First-principles data

Within PBE, HfCoNiSi₂ (I4̄m2) (uniaxial strain ε = -3% along [001]) is found to have a mean transverse strain of 1.177 %. Within LDA (VWN), MnFe2Pd9 (P4/mmm) (on the lattice of MnFe2Ni9) is found to have a density of states within about 0.4 eV of the Fermi level of 0.951 states/eV per atom, a spin polarisation near the Fermi level of -14.73 % and a largest spin moment on one atom of 3.220 μB. Within LDA (VWN), WMo₂CrN₄ (P3m1) (-1.5% (0001) biaxial strain, out-of-plane dimension fixed) (remark: doubtful) is found to have a density of states within about 0.2 eV of the Fermi level of 0.476 states/eV per atom. Cu₂CoAl (P3m1) (same cell size and shape as Ir₂CoAl) was studied in PBEsol (remark: doubtful), where its largest spin moment on one atom equals 1.228 μB. Within PBEsol, Si₄CGe₃ (Amm2) (+3% [100] uniaxial strain, lateral dimensions fixed) is found to have a density of states within about 0.2 eV of the Fermi level of 0.136 states/eV per atom. Within PBEsol, BaMnS3 (P63/mmc) is found to have a density of 4.610 g/cm³, a mean distance to the nearest neighbour of 2.508 Å, a lattice constant a of 6.568 Å, a lattice constant c of 5.562 Å and a mean distance from the Mn site to its 6 nearest neighbours of 2.314 Å. TiRuO3 (R3c) (at 2.5 GPa) was studied in PW91, where its hole mass (harmonic mean over directions) equals 0.866 m_e. Be₂MgZn₂O₅ (Cm) (ε_biax = +3% in the (001) plane) was studied in PBEsol, where its energy relative to the unstrained cell equals 8.712 meV/atom and its mean in-plane stress, positive in tension equals 4.760 GPa. vanadium dioxide (I4/mmm) (uniaxial strain ε = +3% along [001]) was studied in PBEsol, where its magnetic moment equals 0.32 μB per atom. VWN2 (Imm2) was studied in AM05, where its volume equals 9.2 Å³ per atom. Within rSCAN, HfOSe (F4̄3m) is found to have a calculated band gap of 1.34 eV. Within PBE, Sc₅AlN₆ (P6̄m2) is found to have a calculated smallest direct gap of 1.474 eV.